Computed values

PbFe2ZrO6 in R3 by PBE (remark: doubtful: the k-points may have missed a band edge, or a crossing of bands) → conduction-band effective mass 7.62 m0
SbFeO3 in R3m, -1.5% uniaxial strain parallel to [0001] by PBE → conduction-band effective mass 2.98 m0
BAlP2 in P3m1 by rev-vdW-DF2 → conduction-band effective mass 0.29 m0
SnGe2SiO8 in Cmm2, +1% biaxial strain in the (001) plane by vdW-DF-cx → conduction-band effective mass 0.22 m0
YSc4In2N7 in Cm, +3.6% uniaxial strain parallel to [010] by PBEsol → conduction-band effective mass 0.39 m0
K2HfF6 in C2/c, -1% biaxial strain in the (001) plane by PBEsol (remark: doubtful) → conduction-band effective mass 2.29 m0
Y4AlGaN6 in Cm, on the lattice of In4AlGaN6 by PBE → conduction-band effective mass 0.32 m0
WMoSe2Te2 in P3m1 by PBE → conduction-band effective mass 0.46 m0
CdZnS2 in P3m1 by PBE+D3(BJ) → conduction-band effective mass 0.15 m0
Ga3P2As in P3m1, (0001)-plane biaxial strain: +1.6% by PBEsol → conduction-band effective mass 0.18 m0
Ga3AlN4 in Pm, (001)-plane biaxial strain: -2% by revTPSS → conduction-band effective mass 0.19 m0
CdZn3Te4 in P3m1 by r2SCAN → conduction-band effective mass 0.12 m0
Hf2Zr2SnS10 in P-3m1, (0001)-plane biaxial strain: -0.75% by r²SCAN+rVV10 → conduction-band effective mass 0.61 m0
chalcopyrite LiInTe2 by r2SCAN → conduction-band effective mass 0.25 m0
BiAlSe2Te in R3m by LDA → conduction-band effective mass 0.21 m0
SnZnO2 in P4mm by rVV10 → conduction-band effective mass 0.35 m0
ScIn2GaO6 in R3, +1.5% biaxial strain in the (0001) plane, other dimensions held by PBEsol → conduction-band effective mass 0.26 m0
ScAlO3 in R3, R3 ordered phase, 50% dissimilar pairs by PBEsol (remark: doubtful) → conduction-band effective mass 3.66 m0
Cs3ZnBr5 in I4/mcm, -4.5% biaxial strain in the (001) plane, other dimensions held by r2SCAN → conduction-band effective mass 0.42 m0
CdSnO3 in R32 by PBE+D3 → conduction-band effective mass 0.13 m0
Ge3Si3N8 in P-6, (0001)-plane biaxial strain: +1.6% by PBEsol → conduction-band effective mass 0.36 m0
Li2N2S3O3 in C2, -1% uniaxial strain along [100] by PBE+D3 (remark: doubtful: the gap is so narrow that the bands may be inverted) → conduction-band effective mass 1.20 m0
Pb2GaTaN4 in P4mm by PBEsol → conduction-band effective mass 0.19 m0
ZrGe2O6 in C222 by PBEsol → conduction-band effective mass 0.90 m0
CdMnTe2 in P3m1 by PBE (remark: not the ground state) → conduction-band effective mass 1.14 m0
LiGaS2 in R3m by PBEsol+D3 → conduction-band effective mass 0.35 m0
Cs2Pb2Cl3Br3 in P-4m2 by PBEsol+D3 → conduction-band effective mass 0.22 m0
Ti2SSe3, 2D form by PBE (remark: doubtful) → conduction-band effective mass 0.72 m0
HfZrO4 in Pc, pressure: 10 GPa by PBE (remark: doubtful) → conduction-band effective mass 1.77 m0
alpha-alane (AlH3) by PW91 → conduction-band effective mass 0.31 m0
MgCdW2O8 in P2 by PBEsol → conduction-band effective mass 2.53 m0
matlockite-type SrFBr by LDA (VWN) → conduction-band effective mass 0.39 m0